Calculated properties

According to PBEsol ΔSCF on r2SCAN+rVV10 geometries, a surface Ru atom (bonded to 2 H and 9 Ru, and to 2 C of the adsorbate; 0.2 Å above the adsorbate-free surface's top heavy atom) beside intact adsorbed C2H2 on Ru(0001), with a full layer of H in fcc hollows (coverage 0.99 per nm²) (remark: at best metastable, as a reacted form is lower; a bond of the surface opens) has a Ru 3d5/2 core-level binding energy relative to E_F (calibrated against one experimental peak) of 279.96 eV and a Ru 3d5/2 relative binding energy (substrate line set to zero) of -0.03 eV.
At the RPBE//rev-vdW-DF2 level, CoCp(CO)2 adsorbed on Si-terminated CoSi2(111) precovered with 8.1 Cl per nm² (lateral cell area: 1.49 nm²) (remark: the same calculation in rev-vdW-DF2 missed its lab check on clean surfaces; the surface itself rearranges) shows an adsorption energy (negative values indicate binding) of 0.11 eV.
According to r2SCAN-D4/SMD//B3LYP-D4, the oxidation of the Ga–N bond in the GaN cluster model GaCl2(H2O)-NH2 by Br2 in aqueous solution (1 M etchant, +3 explicit H2O, multi-step oxidation) (remark: this method missed its lab check; includes the metal's uptake of water; the metal may hold too few waters) has a ΔG of the reactant complex vs. separated reactants (25 °C) of 23.7 kJ/mol, a free energy of the first intermediate with respect to the isolated reactants, bond intact and no new non-aqua group on the metal, 25 °C of 16.8 kJ/mol, a G(INT2) − G(separated reactants), bond intact, oxidant split, no new ligand other than H2O on the metal, 25 °C of 28.3 kJ/mol, a free energy of the Ga–Br bond-forming transition state TS3 relative to the isolated reactants at 25 °C of 52.0 kJ/mol, a Gibbs energy of the third intermediate relative to the separated reactants (with the bond whole and a new group other than water on the metal after the oxidant has split, 25 °C) of 31.4 kJ/mol and a Gibbs free energy change from the separated reactants to the product complex at 25 °C of 23.5 kJ/mol.
At the HSE06 level, Si on Hf's site in HfZrO4 (Pc) (net spin 0 μB at charge 0 and 1 μB at charge -1, in a metastable form at charge -1) (remark: it has rearranged away from the named sites) shows a (0/−1) acceptor level above the valence band of 5.26 eV and a (0/−1) acceptor level below the conduction band of 0.35 eV.
According to r2SCAN, the arsenic-chlorine pair (As_Si–Cl_i) in Si (net magnetization 0 μB (q = +2), 1 μB (q = +1)) (remark: one charge is never the lowest (negative U); the pair isn't bound at some charges; such values missed their lab check) has an emission FWHM at 0 K for electron capture in charge state +2 of 0.08 eV.
At the r2SCAN+rVV10 level, the etch step (*Ge)GeH3 → *GeH + GeH2(g) (GeH2 leaving; once the site has reacted with 2 H2) on H-covered Ge(110) with one adatom bound to each topmost Ge (1.36 nm² slab model) (remark: its k-points omit Γ, so the gap may be too wide) shows an energy of the highest occupied state of the initial slab, referenced to vacuum of -4.99 eV and a LUMO level of the slab before the etch step (E_vac = 0) of -2.87 eV.
At the HSE06 on r2SCAN geometries level, a Zn atom (bonded to 4 O; 3.16 Å from the defect) at interstitial H (charge -1; as H on metal; nearest metals Zn at 1.7 Å, In at 2.0 Å, Zn at 2.5 Å, Zn at 3.2 Å and In at 3.3 Å) in amorphous In-Zn mixed oxide with a molar In-to-Zn ratio of 5:1 (remark: such values missed their lab check; a learned potential made the glass; usually not the lowest form at this charge) shows a C_Q (e²qQ/h) of ⁶⁷Zn of -10.7 MHz.
According to harmonic transition-state theory on RPBE//rev-vdW-DF2, the NiSi(010) surface step SiF3N(CH3)2(ad) → SiF2N(CH3)2(ad) + F(ad) (Ni/Si-terminated, cell edges b < a < c) (remark: the reactant is unbound in this method, so this means little) has a log10 k_f(200 °C) in s⁻¹ of 5.5, a log10 k_f(300 °C) in s⁻¹ of 6.6 and a log10 k_f(400 °C) in s⁻¹ of 7.3.
At the HSE06 level, In_Si near the a-SiO2/a-InGaZnO4 interface (layer: amorphous SiO2, distance from interface 2: 2.1 Å, bonded atoms: 4 O) (remark: one site in one model; a metastable level; includes a wider rearrangement of the stack; not converged with the cell's size; this method missed its lab check; includes rebonding) shows a vertical defect level above the valence band edge of amorphous InGaZnO4, charge state 0 to -1 of 3.31 eV, an E_relax after vertical transition (0 → -1) of 2.47 eV and a mass-weighted structural difference between the equilibrium geometries in charge states 0 and -1 of 7.0 amu^½ Å.
According to rev-vdW-DF2, an ordered monolayer of the carboxylic acid C7H5F9O2 (R-COOH → RCOO* + ½ H2, R = 1H,1H,2H,2H-perfluorohexyl) on bare (110)-oriented tungsten surface (3.54 molecules/nm², 1 per cell) (remark: this kind of calculation missed its lab check; such tilts were far too large; a carboxylate has bent over, and binds through its carbon too) has a tilt angle of the tails relative to the surface normal of 40 deg.
According to PBEsol on r2SCAN geometries, vacancy-assisted rhodium migration in cubic ZrC (Fm-3m) (replacing zirconium, with a zirconium-site vacancy as its partner) (remark: not checked against measurements; a lower path may be missing; activation energies built on it missed their lab check) has a migration energy for three-dimensional diffusion of 6.09 eV and a peak energy of the highest impurity–vacancy exchange step, measured from the most strongly bound impurity–vacancy pair of 5.74 eV.
At the rev-vdW-DF2 level, SiF4* ⟶ SiF3* + F* on a 5.1 nm⁻² Cl-precovered, Si-terminated IrSi(011) surface (b < a < c) (lateral cell area: 1.57 nm²) (remark: not checked against measurements) shows a ΔE_rxn (species adsorbed separately) of 0.06 eV.
According to HSE06, S migration by the vacancy mechanism in zinc-blende GaP (F-43m) (path: the lowest for long-range travel, on P's site, paired with a vacancy of P, charge -2) (remark: not checked against measurements) has a migration barrier of 3.01 eV.
According to HSE06 on r2SCAN geometries, an O atom (bonded to 1 In, 1 Ga and 1 Zn; 1.76 Å from the defect) at interstitial H (charge +1; as a hydroxyl; nearest metals Ga at 2.3 Å, In at 2.5 Å, Zn at 2.5 Å, In at 2.8 Å and In at 3.4 Å) in InGaZnO4 with an amorphous structure (remark: such values missed their lab check; a learned potential made the glass; includes a lasting rearrangement of the glass) has a C_Q (e²qQ/h) of ¹⁷O of 4.06 MHz.
According to LAK on r2SCAN geometries, an O atom (bonded to 2 Ga and 1 Zn at 1.82 to 2.00 Å) (the higher in coupling of 2 such) in amorphous Ga-Zn mixed oxide with a molar Ga-to-Zn ratio of 5:1 (no defects, quench #8) (remark: such values missed their lab check; a learned potential made the glass) has a C_Q (e²qQ/h) of ¹⁷O of 5.39 MHz.
According to r2SCAN, cleavage fracture on a (111) plane decorated with Au_Ir substitutional defects in cubic Ir (Fm-3m) (Au areal density 3.91 nm⁻², i.e. 1 per 4 in-plane primitive cells, uncharged cell, interlayer spacing 2.22 Å at the cut) has a decohesion energy for complete rigid separation of 4.390 J m-2.
At the LDA on r2SCAN+rVV10 geometries level, a freestanding (001)-oriented monoclinic Hf0.5Zr0.5O2 (P21/c) thin film with a thickness of 6 cation layers (planes alternating Hf and Zr, 2×1 in-plane supercell, unpassivated, 2 Ga substituting Hf plus 1 O vacancy per 53 Å² surface cell, dopants in the top cation layer at the lower-vacuum-level face of the undoped film) (remark: the same calculation in r2SCAN+rVV10 missed its lab check; the doped film is only metastable with the dopants in the middle) shows a segregation energy of Ga from the film's middle, negative if favorable of -1.086 eV per Ga.
According to r2SCAN, an O vacancy with added 2 H near the interface of monoclinic HfO2(001) on amorphous SiO2 (0.2 Å into the monoclinic HfO2 from interface 1) (remark: one site in one model; not checked against measurements) has a −ΔE for the capture of 2 free H atoms, with q = 0 before and after capture of 5.61 eV, a −ΔE for the capture of 2 free H atoms, with q = -1 before and after capture of 5.63 eV and a binding energy (positive if bound) relative to 2 free H atoms (Fermi level at the CBM of monoclinic HfO2) of 6.09 eV.
According to r2SCAN+rVV10, SiH2Cl2 on F-passivated α-Al2O3(1-102) with 8.2 terminal and 8.2 bridging F per nm² (molecularly adsorbed at 0.82 per nm²) (remark: the surface is metastable, as it has a lower form) has an E_def(surface) of 0.01 eV, an adsorbate contribution to the deformation energy of 0.00 eV, an E_int between the deformed adsorbate and surface of -0.33 eV, a nonlocal dispersion contribution to the adsorption energy of -0.23 eV, an adsorption ΔZPE of 0.02 eV and a highest harmonic wavenumber of the adsorbate of 2283 cm⁻¹.
According to rev-vdW-DF2, conversion of Al(CH3CH(CH2)CH3)2(CH2CHCH2)* to Al(CH3CH(CH2)CH3)2* + CH2CHCH2* on the Al-terminated (100) facet of NiAl (remark: this method missed its lab check) has an E_a from the adsorbed reactant of 0.26 eV and an energy of the activated complex relative to the reactant in the gas phase of -2.79 eV.
According to HSE06, N on O's site in rhombohedral BaTiO3 (R3m) (remark: a further charge may be stable; not checked against measurements) has a highest stable charge state of 5 e and a lowest stable charge state q of -1 e.
At the HISS level, a silicon vacancy near the interface of SiO2 with the (001) surface of relaxed Si0.5Ge0.5 (0.8 Å into the Si0.5Ge0.5 from interface 2, at a site bonded to 1 Ge + 2 O + 1 Si, Fermi level at the VBM of Si0.5Ge0.5, against Si) (remark: one site in one model; not checked against measurements) shows an E_f (q = 0) of 3.16 eV.
According to PBEsol ΔSCF on r2SCAN+rVV10 geometries, a surface O atom (bonded to 2 H and Al; donating an H bond to F, donating an H bond to O; level with the adsorbate-free surface's top heavy atom) beside reacted HF (split into F (with no bond to the surface) and H (on O)) on AlN(0001) slab with a mixed top termination of 75% Al–OH and 25% Al–H2O (surface coverage 1.00 nm⁻²) (remark: its lab check passed, but had no case like this; the slab has an unscreened polarization field; the surface is metastable, as it has a lower form; the slab's own field lowers the top's lines by roughly 0.55 eV against the substrate's; other products may be lower) has an O 1s core ionization energy (relative to the vacuum level of the surface with no adsorbate, calibrated using one experimental peak) of 537.55 eV.
At the PBEsol ΔSCF on r2SCAN+rVV10 geometries level, a surface O atom (bonded to 2 Ta, and to Ti of the adsorbate; 2.6 Å below the adsorbate-free surface's top heavy atom) beside the adsorbed product of the step O-Ti(OiPr)3* + H2O → O-Ti(OH)(OiPr)2* + iPrOH (earlier: Ti(OiPr)4 binds at O-H and loses OiPr as iPrOH) on non-crystalline Ta2O5 carrying 4.7 OH per nm² of surface (surface coverage 0.79 nm⁻²) (remark: its lab check passed, but had no case like this; one small patch, and a learned potential made the glass; the surface is metastable, as it has a lower form; the product may have lower forms) shows an O 1s core ionization energy (relative to the vacuum level of the surface with no adsorbate, calibrated using one experimental peak) of 535.55 eV and an O 1s relative binding energy (substrate line set to zero) of 0.21 eV.
At the r2SCAN level, diffusion of the pair of substitutional S and a vacancy on Rh sites along the Σ5 (310)[001] symmetric tilt grain boundary in CsCl-type RhAl (remark: not checked against measurements) shows a barrier height for diffusive migration along [001] of 2.07 eV.
According to ωB97M-V/C-PCM//B3LYP-D4, the reaction of the F⁻ anion with Al(NH2)2(NH3)–NHAl(NH2)2(NH3) (model compound for AlN) that cleaves the Al–N linkage in water (3 additional explicit waters, etchant concentration 1 mol/L, via initial coordination of the entering group to the metal) (remark: this method missed its lab check; includes the metal's uptake of water; the metal may hold too few waters; forms with a further bridge, which can be much lower, were left out) has a Gibbs free energy change from the separated reactants to the product complex at 25 °C of -104.6 kJ/mol.
At the r2SCAN+rVV10 level, the reaction Ge-Se + HF → Ge-F + H-Se of one molecule with one Ge-Se bond in amorphous-phase GeSe2 (at the transition state for a single 2.4 Å bond picked because its product lies low, with 4 Se on the attacked Ge and 2 Ge on the leaving Se at 79° to the bond) (remark: a learned potential made the glass; the highest of 2 saddles) shows a net charge on the attacked Ge by Bader partitioning of 1.19 e, a Bader effective charge of the departing Se atom of -0.36 e, a partial charge (Bader) on the molecule's F of -0.75 e and an AIM charge on the hydrogen atom being transferred of 0.29 e.
According to LAK on r2SCAN geometries, an O atom (neighbours Ga at 1.85 Å (which has 4 O), Ga at 1.94 Å (4 O), Ga at 2.00 Å (5 O), Zn at 2.13 Å (4 O); 3.28 Å from the defect) at an O vacancy (charge +2; the missing O was bonded to 2 Ga and 1 Zn; nearest metals Ga at 2.7 Å, Ga at 3.2 Å, Ga at 3.3 Å, Zn at 3.4 Å and Ga at 3.5 Å) in amorphous Ga-Zn mixed oxide with a molar Ga-to-Zn ratio of 1:1 (remark: such values missed their lab check; a learned potential made the glass; includes a lasting rearrangement of the glass; the sign means little, as η is near 1) has a C_Q (e²qQ/h) of ¹⁷O of 1.99 MHz and an EFG tensor asymmetry of 0.76.
According to HSE06-D3(BJ)//r2SCAN+rVV10, the ligand transfer F* + AlCl(CH3)2 → Cl* + AlF(CH3)2, which hands Cl to a top Al atom (originally bonded to 5 F) on alpha-AlF3(11-20) (A = 1.39 nm² per surface cell) (remark: not checked against measurements) has an adsorption energy of the unreacted molecule (negative = exothermic) of -1.92 eV, an E_rxn, isolated reactants to isolated products of 0.04 eV, an energy of the adsorbed products relative to the separated reactants, before desorption of -1.96 eV and a desorption energy of the gaseous reaction product of 2.00 eV.
According to rev-vdW-DF2, bond scission in cyclo[CH(SiCl2)CHCHCHCH]* giving (Cp)* and SiCl2* on the Si-terminated (210) facet of HfSi (cell edges b < c < a) (remark: this method missed its lab check) has an E_a from the adsorbed reactant of 0.47 eV.
At the HSE06 level, an antimony dopant on a germanium site in argutite (GeO2) (most stable configuration of each charge state) (remark: not checked against measurements) shows a ΔE_f (q = +1, E_F = E_VBM) at a hydrostatic volume change ΔV/V_0 = -1.5% of 152 meV, a ΔE_f (q = +1, E_F = E_VBM) at a hydrostatic volume change ΔV/V_0 = +1.5% of -146 meV, a change in defect formation energy at -2% biaxial strain in the (001) plane for charge state +1, with the Fermi level at the VBM of 210 meV, a change in defect formation energy at +2% biaxial strain in the (001) plane for charge state +1, with the Fermi level at the VBM of -186 meV, a formation energy change ΔE_form at the VBM for defect charge +1 (uniaxial stress ∥ [100], -1% strain) of 20 meV and a formation energy change ΔE_form at the VBM for defect charge +1 (uniaxial stress ∥ [100], +1% strain) of -34 meV.
At the HSE06 at r2SCAN's lattice level, the fluorine-hydrogen pair (F_O–H_i) in bromellite (BeO) (charge -2, Cs symmetry, local vibrational mode: the 2nd highest of 3) shows a harmonic frequency calculated in the 104-atom host supercell with one k-point of 1920 cm⁻¹.